Computed values

Task: estimate the PBEsol+DMFT result for a neutral O vacancy in MnS2O6F2 in P-3 (33-atom cell).
Answer: largest long-lived d-shell local moment in the paramagnetic state 4.857 μB and maximum instantaneous local moment of a d shell 4.871 μB

Task: estimate the r2SCAN result for MgBaGe in #198.
Answer: E_form -0.56 eV/atom

Task: estimate the HSE12s result for a (111)-oriented RuCa2H6 surface in #225 (slab thickness = 4.1 Å).
Answer: calculated band gap Eg 3.89 eV

Task: estimate the LDA result for a (010)-oriented Zn2Cu4Y3 surface in #12 (slab thickness = 8.5 Å).
Answer: work function 3.81 eV

Q: What does rev-vdW-DF2 give for Te-site Br (next to 3 Ta) in TaHfS2Te2 in #156 (12.5% Br-doped)?
A: The DOS within ~0.4 eV of EF is 0.460 states/eV per atom.

Task: estimate the MGGAC result for Te-site I in Pd5CrTe in #123 (substitution level 1/4) (remark: not the ground state).
Answer: DOS within ~0.4 eV of EF 0.751 states/eV per atom, spin polarisation in the vicinity of the Fermi level 53.71 %, total spin magnetic moment of the cell 16.04 μB and maximum site-projected spin moment 3.691 μB

Task: estimate the r2SCAN result for a (010)-oriented NbW2TiO8 surface in #35 (slab thickness = 10.3 Å).
Answer: surface energy γ 1.37 J m-2

Q: What does PBEsol give for a neutral Hf interstitial in NbHf2TiO8 in #1 (36 atoms per supercell, pure elements as reference) (remark: doubtful)?
A: The E_f is 1.72 eV.